## GaAlNSb (P3m1)
HSEsol results
calculated E_gap: 0.0 eV

## IrPt2NiAl4 (Pmm2)
WC results
calculated E_gap: 0.0 eV

## WSe2, sheet
DFT-PBE results
calculated E_gap: 1.6 eV

## zirconium(IV) selenide (ZrSe₂) (#137)
MS2 results
calculated E_gap: 0.7 eV
lab value: ZrSe2 (1T, P-3m1): band gap 1.1 eV

## Ge4Bi3SbTe10 (Pm)
r²SCAN0 results
remark: doubtful
calculated E_gap: 1.4 eV

## Hf₃O₁₆Ti₂Zr₃ (#5), +1% biaxial strain in the (010) plane, other dimensions held
DFT-PBE results
calculated E_gap: 3.3 eV

## AlMgO₄Sc (#160), +0.8% uniaxial strain along [11-20]
DFT-PBE results
calculated E_gap: 4.1 eV

## N₂TiV (#25), +1% biaxial strain in the (010) plane
LDA (VWN) results
calculated E_gap: 0.0 eV

## HgTe₄Zn₃ (#156)
DFT-PBEsol results
calculated E_gap: 0.4 eV

## SeTe₂Zn₃ (#119)
PBE0@PBE results
calculated E_gap: 2.7 eV

## Cd₂CuO₄Sn (#25)
DFT-PBE results
calculated E_gap: 0.0 eV

## Ba₂O₆PbZr (#123), +2% uniaxial strain along [001]
HSE06@PBE results
calculated E_gap: 1.4 eV

## GeMn₂Ni₄Zn (#12), +1.2% uniaxial strain along [001]
DFT (LDA) results
calculated E_gap: 0.0 eV

## BiAlO3 (R3m), +1.5% biaxial strain in the (0001) plane
mBJ results
calculated E_gap: 3.9 eV

## CuKN₂Nb (#115)
revTPSS results
calculated E_gap: 0.0 eV

## ScTaMo2 (P2/m), +1% biaxial strain in the (001) plane
DFT-PBE results
calculated E_gap: 0.0 eV